r2SCAN+rVV10 predicts that the band of the Si-O stretch of OH bonded to Si (mixed with the bend of OH bonded to Si; motion of the slab's own bonds; the lower in wavenumber of 2 such; 3 modes per cell) at the reacting site before the step O-SiMe3* + [AlMe2(OiPr)]2 → O-Al2Me3(OiPr)2* + SiMe4 (earlier: SiMe3(NMe2) binds at O-H and loses NMe2 as HNMe2) on α-cristobalite SiO2(101) with 4.9 single silanols per nm² (1.6 nm² cell) has a mean length of the stretching bonds of 1.629 Å, a Cartesian force constant between the bond's two atoms (along the bond) of 26.6 eV/Å² and a share of the named motion in the band of 43 %.